First-principles data

2×1 reconstruction of Si(100) saturated with one Cl per dimer atom, compared against amorphous SiO₂ carrying 4.1 OH per nm², initial uptake of RuO4 with no inhibitor, precursor at 10 Pa
functional: transition-state theory on HSE06-D3(BJ)//r2SCAN+rVV10 (no better than guessing on published processes)
remark: r2SCAN+rVV10 missed its lab check on sticking probabilities; first steps on ideal surfaces, not a film's selectivity; one patch of a glass that a learned potential made; the limits are for a further step that takes 1 s or no time; the slab has a lower form; this approach missed its lab check on selectivity; uptake on Cl-terminated Si may be too high
log10 relative uptake rate (Cl-terminated Si vs. SiO₂, 150 °C, lower limit): 13.4
log10 relative uptake rate (Cl-terminated Si vs. SiO₂, 250 °C, lower limit): 11.6
log10 relative uptake rate (Cl-terminated Si vs. SiO₂, 350 °C, lower limit): 10.4
upper-bound log10 relative uptake rate on Cl-passivated Si with respect to SiO₂ at 150 °C: 25.0
upper-bound log10 relative uptake rate on Cl-passivated Si with respect to SiO₂ at 250 °C: 23.3
upper-bound log10 relative uptake rate on Cl-passivated Si with respect to SiO₂ at 350 °C: 22.2